r²SCAN+rVV10 + transition-state theory with a kT/h prefactor predicts that an O vacancy near the interface between amorphous HfO2 and monolayer WSe2, HfO2 on top (1.5 Å into the amorphous HfO2 from interface 2, total charge +1, reaction: H in the O vacancy → the vacancy + H on a nearby anion) (remark: one path at one site in one model; may include a change elsewhere in the stack; not checked against measurements) has a log10(k_forward [s⁻¹]), ZPE included, at 125 °C of -14.8, a log10(k_forward [s⁻¹]), ZPE included, at 400 °C of -3.2, a decadic logarithm of the ZPVE-corrected rate constant of the reverse reaction in s⁻¹ at 125 °C of 9.0 and a decadic logarithm of the ZPVE-corrected rate constant of the reverse reaction in s⁻¹ at 400 °C of 10.8.